{"formula": "MgHfCoRh", "sg": "P4mm", "xc": "DFT (r2SCAN)", "ρλ along the worst axis [×10⁻¹⁶ Ω m²]": 65.3}
{"formula": "Sc4Co2Ga5", "sg": "P2/m", "xc": "DFT (r2SCAN)", "Sc 3d PDOS at EF (states/eV/Sc atom)": 0.59, "Co 3d PDOS at EF (states/eV/Co atom)": 0.47, "Ga 4s PDOS at EF (states/eV/Ga atom)": 0.029, "Ga 4p PDOS at EF (states/eV/Ga atom)": 0.35}
{"formula": "SrCuZnGa2", "sg": "I-4m2", "xc": "DFT (r2SCAN)", "Cu NQCC (absolute value) [MHz]": 1.01, "highest Cu NQR frequency [MHz]": 0.505, "electric field gradient Vzz at Ga [×10²¹ V/m²]": 2.96, "η of the EFG at Ga": 0.25, "Ga NQCC (absolute value) [MHz]": 12.3, "highest Ga NQR frequency [MHz]": 6.19}
{"formula": "In5ICl4", "sg": "C2/m", "xc": "hybrid DFT (HSE06)", "computed energy band gap [eV]": 1.31}